| crystal | case | functional | remark | result |
|---|---|---|---|---|
| amorphous HfO₂ surface at a coverage of 6.7 OH per nm² | C atom (bonded to 2 H, N and C; one of 2 alike) of intact adsorbed SiH3(NEt2), adsorbed at a surface density of 0.84 × 10¹⁴ per cm² | HSE06 ΔSCF on r2SCAN+rVV10 geometries | its lab check passed, but had no case like this; one small patch, and a learned potential made the glass | binding energy Eb of the carbon 1s level with respect to the vacuum level of the surface without adsorbates (calibrated to one measured line) 290.46 eV |
| β-Si₃N₄(0001) surface with 6.0 OH and 6.0 NH groups per nm² | C atom (in C11H24HfN3; bonded to H, 2 C and Hf; one of 5 alike) of reacted HfCp(NMe2)3 (turned into C11H24HfN3 (with H from the slab, on O)), adsorbed at a surface density of 0.67 × 10¹⁴ per cm² | HSE06 ΔSCF on r2SCAN+rVV10 geometries | its lab check passed, but had no case like this; the surface is metastable, as it has a lower form; other products may be lower | binding energy Eb of the carbon 1s level with respect to the vacuum level of the surface without adsorbates (calibrated to one measured line) 289.79 eV |
| HfO₂/SiO₂ on s-Si₀.₇₅Ge₀.₂₅(001) (pseudomorphic to Si) | added C atom (bonded to 3 H at 1.09 Å and 1 Si at 1.86 Å; 1.3 Å into the amorphous SiO2 from the Si0.75Ge0.25/SiO2 interface at the channel's lower face) at a Si dangling bond (backed by two Ge and one O) with added CH3 (charge 0; 1.1 Å into the amorphous SiO2 from the Si0.75Ge0.25/SiO2 interface at the channel's lower face) in a stack | r2SCAN ΔSCF on HSE06 geometries | atoms' shifts narrowly missed their lab check; one small model of the interface; the alloy is an ordered stand-in | C 1s BE referenced to the Si₀.₇₅Ge₀.₂₅ VBM (calibrated to a single experimental peak) 283.96 eV |
| bare diamond(100), with symmetric dimers (2×1) | surface C atom (bonded to 3 C, and to O of the adsorbate; 0.1 Å above the adsorbate-free surface's top heavy atom) beside reacted acetylacetone (enol) (split into C5H7O2 (on C) and H (on C)), coverage 0.99 per nm² | r2SCAN ΔSCF on r2SCAN+rVV10 geometries | other products may be lower | binding energy Eb of the carbon 1s level with respect to the vacuum level of the surface without adsorbates (calibrated to one measured line) 291.80 eV; C 1s core-level shift with respect to the substrate line 0.85 eV; C 1s BE shift from the substrate line (initial-state part only) 0.78 eV; C 1s XPS shift due to final-state effects, measured from the substrate's own peak 0.07 eV |
| silylated SiO₂ (α-cristobalite, (101) face) with 2.4 –OSi(CH₃)₃ and 2.4 residual OH per nm² | surface C atom (bonded to 3 H, and to Si of the adsorbate; 1.1 Å below the adsorbate-free surface's top heavy atom) beside reacted SiCl2 (turned into CH3Cl2Si (with CH3 from the slab, on Si)), adsorbed at a surface density of 0.61 × 10¹⁴ per cm² | HSE06 ΔSCF on r2SCAN+rVV10 geometries | its lab check passed, but had no case like this; one of several forms of this termination; other products may be lower | binding energy Eb of the carbon 1s level with respect to the vacuum level of the surface without adsorbates (calibrated to one measured line) 289.00 eV |
| Ta(110) (clean surface) | C atom (in C2H6Ga; bonded to 3 H and Ga) of the adsorbed product of the step GaMe3 → GaMe2* + Me*, adsorbed at a surface density of 0.81 × 10¹⁴ per cm² | r2SCAN ΔSCF on r2SCAN+rVV10 geometries | its lab check passed, but had no case like this; the product may have lower forms | EB(C 1s) (EF = 0, calibrated to one experimental line) 283.54 eV |
| Mo(110) with half a monolayer of O adsorbed at three-fold hollows in a (2×1) pattern | C atom (in C9H21O3Ti; bonded to H, O and 2 C; one of 3 alike) of reacted Ti(OiPr)4 (split into C9H21O3Ti (on Mo and O) and C3H7O (on Mo)), adsorbed at a surface density of 0.55 × 10¹⁴ per cm² | r2SCAN ΔSCF on r2SCAN+rVV10 geometries | its lab check passed, but had no case like this; other products may be lower | EB(C 1s) (EF = 0, calibrated to one experimental line) 286.07 eV |
| hydroxylated anatase TiO₂(001) surface (4.7 terminal OH/nm²) | C atom (in C11H19O2Ti; bonded to 3 C and Ti; one of 5 alike) of the adsorbed product of the step O-Ti(C5Me5)(OMe)2* + H2O → O-Ti(C5Me5)(OH)(OMe)* + MeOH (earlier: Ti(C5Me5)(OMe)3 binds at O-H and loses OMe as MeOH), adsorbed at a surface density of 0.78 × 10¹⁴ per cm² | r2SCAN ΔSCF on r2SCAN+rVV10 geometries | its lab check passed, but had no case like this; the real surface's full reconstruction is left out; the product may have lower forms | binding energy Eb of the carbon 1s level with respect to the vacuum level of the surface without adsorbates (calibrated to one measured line) 290.35 eV |
| amorphous InGaZnO₄ surface at a coverage of 6.9 OH per nm² | C atom (in C8H19N2Ta; bonded to N and 3 C) of the adsorbed product of the step O-H* + O-Ta(NtBu)(NEt2)2* → (O)2Ta(NtBu)(NEt2)* + HNEt2 (earlier: Ta(NtBu)(NEt2)3 binds at O-H and loses NEt2 as HNEt2), adsorbed at a surface density of 0.86 × 10¹⁴ per cm² | PBEsol ΔSCF on r2SCAN+rVV10 geometries | its lab check passed, but had no case like this; one small patch, and a learned potential made the glass; the surface is metastable, as it has a lower form; the product may have lower forms | binding energy Eb of the carbon 1s level with respect to the vacuum level of the surface without adsorbates (calibrated to one measured line) 290.14 eV |
| hydroxylated bixbyite In₂O₃(111) substrate with 3.4 × 10¹⁴ bridging OH groups/cm² | C atom (in C2F3O2; bonded to 3 F and C) of the adsorbed product of the step OH* + CF3COOH → O2CCF3* + H2O, adsorbed at a surface density of 0.56 × 10¹⁴ per cm² | PBEsol ΔSCF on r2SCAN+rVV10 geometries | its lab check passed, but had no case like this; the product may have lower forms | binding energy Eb of the carbon 1s level with respect to the vacuum level of the surface without adsorbates (calibrated to one measured line) 296.70 eV |
| Ru(0001) with one hcp-bound O atom per four top-layer Ru atoms (2×2 periodicity) | C atom (bonded to H, 2 C and Mo, and to Ru of the surface) of intact adsorbed Mo(C6H6)2, adsorbed at a surface density of 0.99 × 10¹⁴ per cm² | RPBE ΔSCF on r2SCAN+rVV10 geometries | its lab check passed, but had no case like this; partly dissociated, with a bond stretched by over 18%; at best metastable, as a reacted form is lower; a bond of the surface opens | EB(C 1s) (EF = 0, calibrated to one experimental line) 284.48 eV |
| clean TiN(100) | C atom (in C4H10N; bonded to 2 H, N and C; one of 2 alike) of the adsorbed product of the step SiH2(NEt2)2 → SiH2(NEt2)* + NEt2*, adsorbed at a surface density of 0.86 × 10¹⁴ per cm² | r2SCAN ΔSCF on r2SCAN+rVV10 geometries | its lab check passed, but had no case like this; the program warned about the relaxation's electronic state; the product may have lower forms; the hole is probably overscreened in this small cell | EB(C 1s) (EF = 0, calibrated to one experimental line) 286.33 eV |